We ran DFT-HSE06 on the titanium tin oxide TiSnO$_4$ (Cmmm) and found that its calculated minimum vertical gap between the valence and conduction bands is 3.40 eV.
We ran DFT-r2SCAN on the tin technetium oxide Sn$_2$TcO$_6$ (Pbcn) and found that its modulus of elasticity in shear is 93 GPa and its E is 244 GPa.
We ran DFT-r2SCAN on Lu2ZnO4 (Pmc21) and found that its E$_f$ is -3.14 eV atom⁻¹.
We ran DFT-r2SCAN on intermetallic HfOs (Pm$\bar{3}$m) and found that its modulus of elasticity in shear is 131 GPa and its E is 332 GPa.
When AlMnB$_3$O$_7$ (Cmme) (double counting: following, bands: pbesol, kelvin: 600) is calculated with PBEsol+DMFT at 600 K with no U on the anions, paramagnetic, the paramagnetic DMFT band gap is 4.6 eV, the maximum persistent local magnetic moment along one axis in the paramagnetic state (DMFT) is 4.89 μ_B and the maximum DMFT instantaneous local moment √⟨m_z²⟩ is 4.90 μ_B.
When the (2 0 1) surface of marcasite-type cobalt diarsenide (without spin polarization) is calculated with DFT-r2SCAN, the E$_{surf}$ is 1.33 J/m^2.
We ran DFT-r2SCAN on Ta2PtSn3 (Pmma) and found that its E$_f$ is -0.17 eV atom⁻¹.
When the mercury bismuth phosphide Hg$_3$Bi$_2$P$_4$ (P4/mmm) is calculated with r2SCAN+rVV10, the V/N is 23.8 Å³/atom.